Simulation summary

Within r2SCAN+D3(BJ), MoSSe in P3m1 is found to have a relative energy vs. the P-6m2 ordering with 35% heteroatomic pairs of -2.220 meV per atom.